DFT results

crystal, space group, theory, result
C22H15NOS, No. 2, r²SCAN+rVV10, nearest neighbours (C–H) 1.08 Å; nearest neighbours (C–N) 1.31 Å; nearest neighbours (C–O) 1.35 Å; nearest neighbours (C–C) 1.37 Å; nearest neighbours (C–S) 1.72 Å
TaCo2Pd, P4/mmm, r2SCAN, nearest neighbours (Co–Pd) 2.61 Å; nearest neighbours (Ta–Co) 2.61 Å
Cs2Si2Se5, No. 15, r²SCAN+rVV10, nearest neighbours (Si–Se) 2.18 Å; nearest neighbours (Cs–Se) 3.51 Å
NiPd5, No. 123, r2SCAN, nearest neighbours (Ni–Pd) 2.57 Å; nearest neighbours (Pd–Pd) 2.75 Å
Rb2CdP2O7, P21/c, r2SCAN, nearest neighbours (P–O) 1.50 Å; nearest neighbours (Cd–O) 2.18 Å; nearest neighbours (Rb–O) 2.75 Å
Pd5S2, C2/c, r2SCAN, nearest neighbours (Pd–S) 2.33 Å
Rb3MnH6, No. 225, r2SCAN, nearest neighbours (Mn–H) 1.66 Å; nearest neighbours (Rb–H) 2.68 Å
AcPSe, No. 107, r²SCAN+rVV10, nearest neighbours (P–P) 2.26 Å; nearest neighbours (Ac–Se) 3.08 Å
PuMg2As2, No. 164, r2SCAN, nearest neighbours (Mg–As) 2.63 Å; nearest neighbours (Pu–As) 3.08 Å
AgCoIrF6, No. 163, r²SCAN+U, nearest neighbours (Ir–F) 2.02 Å; nearest neighbours (Co–F) 2.05 Å; nearest neighbours (Ag–F) 2.44 Å
MgPuS2, No. 164, r2SCAN, nearest neighbours (Mg–S) 2.61 Å; nearest neighbours (Pu–S) 2.78 Å
Sc3ZrC2Te2, No. 156, r2SCAN, nearest neighbours (Sc–C) 2.36 Å; nearest neighbours (Zr–C) 2.36 Å; nearest neighbours (Sc–Te) 2.93 Å; nearest neighbours (Zr–Te) 2.95 Å
C7H12Ag3N3O6S, No. 2, r²SCAN+rVV10, nearest neighbours (N–H) 1.02 Å; nearest neighbours (C–H) 1.08 Å; nearest neighbours (C–O) 1.26 Å; nearest neighbours (C–C) 1.38 Å; nearest neighbours (O–S) 1.46 Å; nearest neighbours (Ag–N) 2.09 Å
Yb, No. 194, r2SCAN, nearest neighbours (Yb–Yb) 3.66 Å
NbSeBr3, No. 13, r²SCAN+rVV10, nearest neighbours (Se–Se) 2.32 Å; nearest neighbours (Nb–Br) 2.53 Å
LiGeF3, R-3, r²SCAN+rVV10, nearest neighbours (Ge–F) 1.86 Å; nearest neighbours (Li–F) 1.99 Å
Pd4Cu5, No. 139, r2SCAN, nearest neighbours (Cu–Cu) 2.57 Å; nearest neighbours (Pd–Cu) 2.62 Å
RbAgPuTeSe2, No. 11, r²SCAN+rVV10, nearest neighbours (Ag–Se) 2.69 Å; nearest neighbours (Ag–Te) 2.82 Å; nearest neighbours (Pu–Se) 2.84 Å; nearest neighbours (Rb–Se) 3.44 Å
C8H16N6S2, C2/c, r²SCAN+rVV10, nearest neighbours (H–N) 1.02 Å; nearest neighbours (C–H) 1.09 Å; nearest neighbours (C–N) 1.31 Å; nearest neighbours (C–S) 1.67 Å
CeMnInCl6, P-31c, r²SCAN+U+rVV10, nearest neighbours (Mn–Cl) 2.55 Å; nearest neighbours (Ce–Cl) 2.76 Å; nearest neighbours (In–Cl) 3.13 Å
Rb2CeU2Se6, No. 12, r²SCAN+rVV10, nearest neighbours (U–Se) 2.89 Å; nearest neighbours (Ce–Se) 2.98 Å; nearest neighbours (Rb–Se) 3.44 Å
Hf2Mn, No. 12, r2SCAN, nearest neighbours (Mn–Mn) 2.72 Å; nearest neighbours (Hf–Mn) 2.81 Å
Sc3CoCu, No. 69, r2SCAN, nearest neighbours (Cu–Cu) 2.31 Å; nearest neighbours (Sc–Co) 2.63 Å
Sr3In2Sn2, No. 12, r2SCAN, nearest neighbours (In–Sn) 2.85 Å; nearest neighbours (Sr–In) 3.41 Å
MoNi4Pt4, No. 139, r2SCAN, nearest neighbours (Ni–Ni) 2.57 Å; nearest neighbours (Pt–Pt) 2.66 Å; nearest neighbours (Mo–Pt) 2.67 Å
ordered Rb0.5Na0.5TlI2, No. 10, r²SCAN+rVV10, nearest neighbours (Na–I) 3.33 Å; nearest neighbours (Tl–I) 3.42 Å; nearest neighbours (Rb–I) 3.51 Å
Rb2Na12Te7, No. 174, r²SCAN+rVV10, nearest neighbours (Na–Te) 3.01 Å; nearest neighbours (Rb–Te) 3.83 Å
La6MgIn, No. 123, r2SCAN, nearest neighbours (La–In) 3.50 Å; nearest neighbours (La–La) 3.50 Å; nearest neighbours (La–Mg) 3.53 Å
V4Rh5Sb5, No. 82, r2SCAN, nearest neighbours (V–Rh) 2.48 Å; nearest neighbours (Rh–Sb) 2.56 Å
VP3O9, No. 19, r²SCAN+U, nearest neighbours (P–O) 1.48 Å; nearest neighbours (V–O) 1.98 Å
NbRhPt2, P4/mmm, r2SCAN, nearest neighbours (Nb–Rh) 2.76 Å; nearest neighbours (Pt–Pt) 2.76 Å
K2SrZrTe4, No. 10, r²SCAN+rVV10, nearest neighbours (Zr–Te) 2.92 Å; nearest neighbours (Sr–Te) 3.24 Å; nearest neighbours (K–Te) 3.38 Å